Calculated properties

Q: What does r2SCAN give for Ta3Cr2 (R-3m) (remark: without LO-TO splitting)?
A: The highest optical phonon frequency at Γ is 265 cm⁻¹.